DFT results

According to DFT-r2SCAN, the (001) surface of SrAg2Sn2 in I4/mmm (ending in half a plane of Ag over Sn) has a change in distance of the outermost Ag atoms from the slab midplane on relaxation of -0.65 Å.
At the DFT-r2SCAN level, the (10-12) surface of ZnSbAsO6 in P-31c (ending in 2 O over O) shows a change in distance of the outermost O atoms from the slab midplane on relaxation of 0.00 Å.
At the DFT-r2SCAN level, an ErCo₂Si₂(1 0 3) slab in I4/mmm, no. 139 (Co-terminated, with Si beneath) shows a change in distance of the outermost Co atoms from the slab midplane on relaxation of -0.25 Å.
According to DFT-r2SCAN, a potassium dimolybdate(1 0 0) slab in P-1, no. 2 (O-terminated, with O beneath) has a change in distance of the outermost O atoms from the slab midplane on relaxation of -0.02 Å.
According to DFT-r2SCAN, a CaLaRh₂N₂(1 0 0) slab in P-4m2, no. 115 (terminated by half a plane of CaLaN, with Rh₂N beneath) has a change in distance of the outermost Ca atoms from the slab midplane on relaxation of -0.31 Å, a change in distance of the outermost La atoms from the slab midplane on relaxation of -0.14 Å and a change in distance of the outermost N atoms from the slab midplane on relaxation of 0.06 Å.
According to DFT-r2SCAN, a Sr₇Zr(BO₃)₆(11-20) slab in R-3, no. 148 (O-terminated, with half a plane of Sr and Sr beneath) has a change in distance of the outermost O atoms from the slab midplane on relaxation of -0.13 Å.
At the DFT-r2SCAN level, a LiYbAs(1 0 1) slab in Pnma, no. 62 (Li-terminated, with As beneath) shows a change in distance of the outermost Li atoms from the slab midplane on relaxation of -0.02 Å.
According to DFT-r2SCAN, a La₄As₂O₃S₆(1 0 0) slab in Iba2, no. 45 (terminated by As (out of AsS), with S, S, S (out of AsS) and La beneath) has a change in distance of the outermost As atoms from the slab midplane on relaxation of 0.24 Å.
At the r²SCAN+rVV10 level, a Cd₂TeS(1 0 2) slab in I-42d, no. 122 (Cd-terminated, with Cd₂Te₂S₂ beneath) shows a change in distance of the outermost Cd atoms from the slab midplane on relaxation of -0.57 Å.
At the DFT-r2SCAN level, a Ni₅Pt₂(3 1 -1) slab in C2/m, no. 12 (Ni₅Pt₂-terminated, with Ni₅Pt₂ beneath) shows a change in distance of the outermost Pt atoms from the slab midplane on relaxation of 0.01 Å and a change in distance of the outermost Ni atoms from the slab midplane on relaxation of -0.03 Å.
At the DFT-r2SCAN level, the (010) surface of NbPSe in Immm (ending in P over Nb2Se2) shows a change in distance of the outermost P atoms from the slab midplane on relaxation of -0.07 Å.
According to r²SCAN+U, a Ca₃Mn₂O₇(1 1 0) slab in Cmc2₁, no. 36 (terminated by O (out of CaO), with Ca (out of CaO) and O beneath) has a change in distance of the outermost O atoms from the slab midplane on relaxation of -0.15 Å.
According to DFT-r2SCAN, a NiPt₂O₆(0001) slab in P-31m, no. 162 (terminated by half a plane of Ni, with 3 O beneath) has a change in distance of the outermost Ni atoms from the slab midplane on relaxation of -0.57 Å.
According to DFT-r2SCAN, a Na₄Ga₃Ge₃O₁₂Br sodalite(1 1 0) slab (terminated by half a plane of Na₂O₂Br, with GaGe beneath) has a change in distance of the outermost O atoms from the slab midplane on relaxation of -0.68 Å and a change in distance of the outermost Br atoms from the slab midplane on relaxation of -0.07 Å.
According to DFT-r2SCAN, a La₄Pd₁₀In₂₁(4 0 -1) slab in C2/m, no. 12 (In-terminated, with LaIn beneath) has a change in distance of the outermost In atoms from the slab midplane on relaxation of -0.27 Å.
According to DFT-r2SCAN, a DyCoSn(0 0 1) slab in Pnma, no. 62 (Dy-terminated, with Sn beneath) has a change in distance of the outermost Dy atoms from the slab midplane on relaxation of -0.31 Å.
According to DFT-r2SCAN, a Hf₄TaC₅(10-110) slab in R-3m, no. 166 (Hf₄TaC₅-terminated, with Hf₄TaC₅ beneath) has a change in distance of the outermost Hf atoms from the slab midplane on relaxation of -0.07 Å and a change in distance of the outermost Ta atoms from the slab midplane on relaxation of -0.24 Å.
According to DFT-r2SCAN, a Fe₂Co₁₃(1 2 0) slab in P-1, no. 2 (Fe₂Co₁₃-terminated, with Fe₂Co₁₃ beneath) has a change in distance of the outermost Co atoms from the slab midplane on relaxation of -0.06 Å and a change in distance of the outermost Fe atoms from the slab midplane on relaxation of 0.06 Å.
At the r²SCAN+rVV10 level, a C₂₄H₂₂Na₂O₁₂P₄(0 0 1) slab in P-1, no. 2 (Na-terminated, with O beneath) shows a change in distance of the outermost Na atoms from the slab midplane on relaxation of -0.33 Å.
According to DFT-r2SCAN, a ZrGa₂(0 1 0) slab in Cmmm, no. 65 (Ga-terminated, with Zr beneath) has a change in distance of the outermost Ga atoms from the slab midplane on relaxation of -0.12 Å.
At the DFT-r2SCAN level, a NaSr₃TaO₆(01-12) slab in R-3c, no. 167 (terminated by half a plane of NaSr, with O beneath) shows a change in distance of the outermost Na atoms from the slab midplane on relaxation of 0.04 Å and a change in distance of the outermost Sr atoms from the slab midplane on relaxation of -0.32 Å.
At the DFT-r2SCAN level, a CaBe2Ge2-type YIr₂Si₂(1 0 0) slab (YIr₂Si₂-terminated, with YIr₂Si₂ beneath) shows a change in distance of the outermost Y atoms from the slab midplane on relaxation of -0.19 Å and a change in distance of the outermost Si atoms from the slab midplane on relaxation of 0.06 Å.
At the DFT-r2SCAN level, a LuZn₂(1 0 1) slab in Imma, no. 74 (terminated by 2 Zn, with Lu beneath) shows a change in distance of the outermost Zn atoms from the slab midplane on relaxation of 0.00 Å.
According to DFT-r2SCAN, a Ga₃AlO₆(01-12) slab in R-3, no. 148 (terminated by 2 O, with 2 Ga beneath) has a change in distance of the outermost O atoms from the slab midplane on relaxation of 0.13 Å.